{"formula": "MgGeTi₂O₆", "sg": "R3, rhombohedral", "xc": "SevenNet-0+D3(BJ) (machine-learned potential)", "remark": "doubtful: the cell's symmetry or starting geometry may have kept it from a lower structure", "volume [A^3/atom]": 11.0}
{"formula": "germanium selenide", "case": "free-standing 2D crystal, +1.5% biaxial strain in its plane", "xc": "PBEsol", "mean nearest-neighbour distance [Å]": 2.501, "vertical distance between the top and bottom atoms [Å]": 2.616, "distance from selenium to the closest atom in its first coordination shell [Å]": 2.501, "maximum first-shell bond length around selenium [Å]": 2.677}
{"formula": "GaAlSeS", "sg": "P3m1, trigonal", "xc": "HSE06@PBE", "theoretical E_gap [eV]": 1.91}
{"formula": "GaBN₂", "sg": "P3m1, trigonal", "case": "+0.8% biaxial strain in the (0001) plane", "xc": "r2SCAN", "ΔE vs. the undeformed cell [meV/atom]": 1.635, "mean biaxial stress (tension positive) [GPa]": 4.208}